First-principles data

crystal  case  functional  remark  result
the gas-phase silylation Rh(CH2CHCH2)3 + Si2H6 → Rh(CH2CHCH2)2(SiH3) + SiH3CH2CHCH2  -  ωB97X-D3(BJ)  -  reaction entropy at 298 K and 1 bar 31.1 J/(mol K); zero-point contribution to the reaction enthalpy 0.9 kJ/mol
nitrogen substituting for oxygen in amorphous indium gallium oxide with In:Ga = 1:5  at an O site with original Ga–O bond lengths of 1.80, 1.85 and 1.95 Å, EF at the CBM, referenced to ½N2 and ½O2  HSE06  a learned potential made the glass; not checked against measurements, and a related check on crystals missed; one site in one model  formation energy (charge +1) 6.77 eV; formation energy (charge -1) 3.96 eV